Formula	Space group	System	Method	Result
yavapaiite-type BaGe(PO4)2	C2/m	-	DFT-HSE06	calculated band gap 6.54 eV
trigonal Bi7CrRu16O48	P-31m	-	DFT-r2SCAN	magnetization M 0.00 μB per atom
tetragonal Zn3BeO4	I-42m	-	HSE06+D3	magnetization M 0.00 μB per atom
orthorhombic TlCuHf2Se5(041) surface	Cmcm	-	r²SCAN+rVV10	γ_surf 0.36 J/m^2
Ag2ZnGeSe4	I-4	neutral Se vacancy	DFT-r2SCAN	M_tot(with vacancy) − M_tot(pristine) 0.00 μB
tetragonal YMg8Cu4	I4/mmm	-	r²SCAN+rVV10	ΔEf -0.07 eV atom⁻¹
cubic perovskite barium zirconium oxide	-	point defect Fe(i)	r²SCAN, against HSE06's band edges	EC − ED 0.73 eV; trap depth of the deepest defect level, relative to the nearest band edge 2.20 eV
orthorhombic ZrSnO4(310) surface	Cmmm	-	r²SCAN+rVV10	γ_surf 1.68 J/m^2